Calculated properties

At the the study of doping limits (r2SCAN, against HSE06's band edges) level, Mg2ZnTe3 in Cc shows an n-type doping limit (E$_{CBM}$ − E$_F$) of 0.36 eV.